DFT results

Cu3Ag4 (0 0 1) surface (C2/m, no. 12), 15.1-Å-thick slab by DFT (PBEsol) → DOS near EF (about ±0.2 eV) 0.312 states/eV per atom
AlFe (1 1 0) surface (Imma, no. 74), 9.6-Å-thick slab by r²SCAN+rVV10 → surface energy per unit area 2.35 J/m^2
Y4Sb3Bi (Pm-3m, no. 221), neutral interstitial Bi, 32-site supercell by AM05 → calculated gap between the highest occupied and lowest unoccupied levels 0.000 eV
Fe2V3 (P4/mmm, no. 123) by DFT (r2SCAN) (remark: doubtful: two programs disagree under PBEsol) → net magnetic moment μ 0.26 μB per atom
Al4GaY5 (1 1 0) surface (P4/mmm, no. 123), 7.5-Å-thick slab by HSE12s → vacuum work function 3.71 eV
Ga5PtRh4 (P4/mmm, no. 123) by PET-OMat-S (machine-learned potential) → average volume per atom 14.3 Å³ per atom
Ir2Ba (P4_332, no. 212) by r²SCAN+SOC → DOS near EF (about ±0.4 eV) 0.573 states/eV per atom
Cu3Ge (I4/mmm) by DFT (PBEsol) → DOS near EF (about ±0.2 eV) 0.261 states/eV per atom, ⟨vF⟩ 8.470 10⁵ m/s
TlHgCl, (100)-oriented slab, approximately 9 Å thick, indexed in the ordered unit cell, with Br on the outermost Cl sites by DFT (PBEsol) → average nearest-neighbor distance 3.044 Å, z_max − z_min of the atomic positions 6.919 Å, substituent–host NN distance in the slab 2.990 Å
FeInCu2Se4 (I-42m, no. 121), Cd at the Cu position, sublattice concentration 1/8 by PBEsol+DMFT → largest persistent d-electron local moment in the paramagnet 3.231 μ_B, largest instantaneous d-shell moment m_inst 3.320 μ_B
GaTa2Hf2Si (C2, no. 5) by DFT (r2SCAN) → S-wave velocity of the polycrystalline material 3.035 km s⁻¹, ΘD (elastic) 384.9 K
Al2GaInO6 (C2/c, no. 15) by SevenNet-l3i5+D3(BJ) (machine-learned potential) → average volume per atom 11.8 Å³ per atom
Co3Ag2Cu2 (I4mm) by MACE-MPA-0 (machine-learned potential) → average volume per atom 13.4 Å³ per atom
Ca4BaTe5 (C2/m, no. 12) by hybrid DFT (HSE06) → ΔEf -1.86 eV per atom
Mg2Pb3S3Se2 (R-3m), (11-20) surface, 6.0 Å film by rSCAN → conduction band minimum below the vacuum level 4.28 eV
Ca2In2S5 (P-3m1), sheet, 2 layers by HSE06+D3 → average nearest-neighbor distance 2.544 Å, z_max − z_min of the atomic positions 29.32 Å, mean interlayer d-spacing 16.21 Å
InSc2Mg (1 1 0) surface (Pmmm, no. 47), 7.7-Å-thick slab by PET-OMat-S (machine-learned potential) → surface energy per unit area 1.00 J/m^2
cinnabar HgTe, Ca at the Hg position, Ca doping level: 8.33% by hybrid DFT (HSE06) → a 4.662 Å, unit-cell parameter c 10.53 Å, mean dopant–neighbour distance over the 2 closest atoms 3.085 Å, per-atom volume change ΔV/V0 1.221 %
CaPt3B (P-6m2), neutral N interstitial, 30-atom cell by rev-vdW-DF2 → DOS near EF (about ±0.4 eV) 0.309 states/eV per atom
MoNb11 (0 1 0) surface (Cmmm, no. 65), 13.8-Å-thick slab by hybrid DFT (HSE06) → DOS near EF (about ±0.2 eV) 1.055 states/eV per atom
GaYF6 (Fm-3m, no. 225), neutral Y-site vacancy, 32-atom supercell, referenced to the pure elements by SevenNet-l3i5 (machine-learned potential) → E_f 19.17 eV
InBiCu2Se4 (I-42m, no. 121), Sb at the Bi position, sublattice concentration 1/4 by mBEEF (remark: doubtful: it includes the strain energy of another functional's geometry) → substitution energy 0.45 eV
AgCsCl2 (1 0 0) surface (P4/nmm, no. 129), 7.4-Å-thick slab by WC → E_vac − E_VBM 5.28 eV
Cu6CaSb4 (P3, no. 143), neutral Sb-site vacancy (7-fold site), 33-site supercell by DFT (r2SCAN) → DOS near EF (about ±0.4 eV) 0.312 states/eV per atom
Pd3Se (Cmcm), (100) surface, 11.5 Å film by TM → DOS near EF (about ±0.2 eV) 0.614 states/eV per atom
CuHf6Te2, (10-10)-oriented slab, approximately 13 Å thick, indexed in the ordered unit cell, with Sn on the outermost Hf sites by hybrid DFT (HSE06) → vacuum work function 4.38 eV
InHg2RbTe4 (I222, no. 23), neutral Hg antisite on the In site, 32-atom supercell, referenced to the pure elements by DFT (PBEsol) → E_f 1.40 eV
CaCuIn (P-62m), (10-10) surface, 12.7 Å film by DFT (PBEsol) → vacuum work function 2.91 eV
Ag2V3S6Te (P-62m) by r²SCAN+rVV10 → DOS near EF (about ±0.4 eV) 0.425 states/eV per atom
BiAgBaSe3 (0 1 0) surface (P2_1/m, no. 11), 6.4-Å-thick slab by WC → E_vac − E_VBM 4.58 eV
Sc8ZrN6 (R-3), neutral Sc vacancy (6-fold site), 30-atom cell by hybrid DFT (HSE06) → DOS near EF (about ±0.4 eV) 0.259 states/eV per atom
Ga2CdSe2Te2 (P1, no. 1), Zn at the Ga position (site 1 of 2), sublattice concentration 1/10 by r²SCAN+D3(BJ)-ATM → calculated maximum gap around the Fermi energy 1.625 eV, calculated gap between the highest occupied and lowest unoccupied levels 0.000 eV